First-principles data

[DFT (r2SCAN)] Ba2Pt5Cu5 (Pmmm), neutral Cu vacancy: change of the net moment by a vacancy = 0.00 μB
[DFT (r2SCAN)] ordered Ta0.2Nb0.8C (Immm, #71), V_C× center: change of the net moment by a vacancy = 0.00 μB
[DFT (r2SCAN)] BeCuGaSe3 (Cm, #8), V_Cu× center: change of the net moment by a vacancy = 0.00 μB
[DFT (r2SCAN)] MgNa2O4Si (Pc, #7), V_Si× center: change of the net moment by a vacancy = 0.00 μB
[r2SCAN+rVV10] B2Ga2O7Sr (Cmcm, #63), V_O× center: change of the net moment by a vacancy = 0.00 μB
[DFT (r2SCAN)] Rh4TaZn3 (P4/mmm, #123), V_Zn× center: change of the net moment by a vacancy = 0.00 μB
[DFT (r2SCAN)] BaGeO4Pb (P2_12_12_1, #19), V_O× center: change of the net moment by a vacancy = 0.00 μB
[DFT (r2SCAN)] GeSiTe3 (P-31m, #162), V_Te× center: change of the net moment by a vacancy = 0.00 μB